Calculated properties

| Crystal | System | Method | Remark | Electric quadrupole coupling constant C_Q of the O-17 nucleus [MHz] | EFG tensor asymmetry |
|---|---|---|---|---|---|
| low-density amorphous InGaZnO₄ (5.53 g/cm³) | O atom (bonded to 1 In, 1 Ga and 1 Zn; to 2 In, 1 Ga and 1 Zn without the defect; 1.54 Å from the defect) at an O vacancy holding one H (charge +1; as H on metal; the missing O was bonded to 1 In and 2 Zn; nearest metals Zn at 1.5 Å, Zn at 1.6 Å, In at 2.5 Å, Ga at 2.9 Å and Zn at 3.4 Å) | DFT (r2SCAN) | such values missed their lab check; a learned potential made the glass | 5.48 | 0.74 |